Calculated properties

With r2SCAN with semicore states, we obtain for an O atom (bonded to 2 In, 1 Ga and 1 Zn at 1.88 to 2.22 Å) in a-InGaZnO₄ (cooling rate 270 K/ps) (defect-free, quenched sample 8) (remark: such values missed their lab check; a learned potential made the glass) a ¹⁷O NMR quadrupolar coupling parameter C_Q of -3.71 MHz.